Computed values

With r²SCAN+rVV10, we obtain for La4PSeS2 [P2/m] a bulk resistivity times mean free path along the axis where the product is largest of 23.1 ×10⁻¹⁶ Ω m². With r²SCAN, we obtain for intermetallic BaMg2Rh [No. 63] a bulk resistivity times mean free path along the axis where the product is largest of 24.6 ×10⁻¹⁶ Ω m². Calculations on Y3InO [I4/mmm] with r²SCAN yield a bulk resistivity times mean free path along the axis where the product is largest of 46.4 ×10⁻¹⁶ Ω m² and a current spin polarisation P of 9 %. With r²SCAN, we obtain for intermetallic LaNi6Sn6 [No. 71] a bulk resistivity times mean free path along the axis where the product is largest of 26.4 ×10⁻¹⁶ Ω m². With r²SCAN, we obtain for intermetallic NiIr [No. 166] a bulk resistivity times mean free path along the axis where the product is largest of 8.02 ×10⁻¹⁶ Ω m². With r²SCAN, we obtain for the thulium nickel germanide TmNi2Ge2 [No. 139] a bulk resistivity times mean free path along the axis where the product is largest of 12.3 ×10⁻¹⁶ Ω m². Calculations on the barium silver tin germanide Ba2Ag4Sn3Ge [No. 115] with r²SCAN yield a bulk resistivity times mean free path along the axis where the product is largest of 31.7 ×10⁻¹⁶ Ω m². Calculations on intermetallic Sr2In3Sn3 [No. 47] with r²SCAN yield a bulk resistivity times mean free path along the axis where the product is largest of 13.8 ×10⁻¹⁶ Ω m². With r²SCAN, we obtain for Sr2RhPt3 [R-3m] a bulk resistivity times mean free path along the axis where the product is largest of 20.1 ×10⁻¹⁶ Ω m². With r²SCAN, we obtain for the lanthanum manganese cobalt germanide LaMnCoGe2 [No. 119] a bulk resistivity times mean free path along the axis where the product is largest of 242 ×10⁻¹⁶ Ω m². With r²SCAN, we obtain for intermetallic CaMgAu4 [No. 191] a bulk resistivity times mean free path along the axis where the product is largest of 21.6 ×10⁻¹⁶ Ω m². With r²SCAN+rVV10, we obtain for TaNb3Te8 [P-6m2] a bulk resistivity times mean free path along the axis where the product is largest of 756 ×10⁻¹⁶ Ω m² and a current spin polarisation P of 0.0 %.